We ran RPBE on a regular Si-Si bond near the interface of SiO2 on Si(001) (0.2 Å into the amorphous SiO2 from interface 2, total charge 0, reaction: Si-Si + HCl → Si-Cl + H-Si) (remark: one path at one site in one model; an end point may not be fully relaxed; the path dips below its end; not checked against measurements) and found that its final-state energy relative to the isolated neutral site and gas-phase HCl is 2.82 eV.
We ran HSE06 on a regular In-O bond near the interface of amorphous SiO2 on amorphous InGaZnO4 (model 2) (0.4 Å into the amorphous SiO2 from interface 1, total charge 0, reaction: among the atoms of In-O + HCl, a step that breaks In-O, In-O and In-O and forms In-O, In-O, In-Cl and Zn-O) (remark: one path at one site in one model; an end point may not be fully relaxed; may include a change elsewhere in the stack; the path dips below its end; not checked against measurements) and found that its final-state energy relative to the isolated neutral site and gas-phase HCl is 1.10 eV.